Simulation summary

r²SCAN+rVV10//rev-vdW-DF2 predicts that the dissociation of adsorbed CH₃CH₂I into adsorbed C₂H₅ and I on CO-precovered Mo(110) (10.7 CO per nm²) (slab cell with a surface area of 1.12 nm²) (remark: not checked against measurements) has a reaction energy (each species adsorbed separately) of -1.45 eV.